Calculated properties

When a dilute Se solute in Mn6Ge2B [P-62m] is calculated with r²SCAN (remark: it replaces Ge; with a chemical potential of -0.48 eV for the replaced atom), the solution enthalpy referenced to the pure solute element is -0.49 eV. We ran r²SCAN on the (100) surface of BaCuSF [P4/nmm] (ending in BaCuSF over BaCuSF) and found that its displacement of surface barium atoms away from the middle of the slab is -0.01 Å, its displacement of surface copper atoms away from the middle of the slab is -0.69 Å, its displacement of surface sulfur atoms away from the middle of the slab is -0.04 Å and its displacement of surface fluorine atoms away from the middle of the slab is 0.33 Å. When Br on Se's site in Hg2P2Se6 [C2/c] (site 8f at 0.21 0.11 0.16) is calculated with r2SCAN+rVV10 with HSE06 band edges, the emission linewidth at 300 K for hole capture by the -1 charge state is 0.40 eV. We ran r²SCAN on a (001) slab of La$_2$RhN$_3$ [Immm, orthorhombic] (terminated by a half layer of RhN, with La beneath) and found that its displacement of surface rhodium atoms away from the middle of the slab is -0.18 Å and its displacement of surface nitrogen atoms away from the middle of the slab is -0.04 Å. We ran r²SCAN on a randomly substituted solid solution of YMo$_{0.75}$Mn$_{0.25}$B$_4$ [Pbam, orthorhombic] and found that its heat of mixing is 19.2 meV atom⁻¹, its regular-solution coefficient of the mixing energy is 0.614 eV per shared site, its calculated density is 5.82 g/cc and its relative volume deviation from Vegard's law is 0.0 %. We ran DD-RSH-CAM on H in an interstitial position in Sr$_3$Si$_2$As$_4$ [C2/c, monoclinic] and found that its (+1/-1) level relative to the valence band maximum is 1.15 eV and its (+1/-1) level's depth below the conduction band minimum is 0.44 eV. We ran r2SCAN with HSE06 band edges on F on O's site in SrTe3O8 [P42/m] (site 8k at 0.19 0.59 0.19) and found that its (+1/-1) level relative to the valence band maximum is 2.42 eV and its (+1/-1) level's depth below the conduction band minimum is 1.30 eV. We ran r2SCAN+rVV10 on a (001) slab of AlOCl [Pmmn, orthorhombic] (Cl-terminated, with Al beneath, from the bulk band edges) and found that its CBM depth below vacuum is 1.58 eV. When a (10$\bar{1}$1) slab of MoAl$_5$ [R$\bar{3}$c, rhombohedral] (Al-terminated, with Al, Al and Mo beneath) is calculated with r²SCAN, the electron work function is 4.24 eV. When La on Hg's site in Mg2HgS3 [Fdd2] (in the growth that favours it most) is calculated with r2SCAN with HSE06 band edges, the defect formation energy at mid-gap is 1.09 eV. When a (001) slab of CrAl$_2$ [Pnma, orthorhombic] (Al-terminated, with Cr beneath) is calculated with r²SCAN, the surface energy is 1.68 J/m2. When interstitial W in diamond cubic Si [Fd-3m] (in the growth that favours it most) is calculated with r2SCAN with HSE06 band edges, the defect formation energy at mid-gap is 4.25 eV.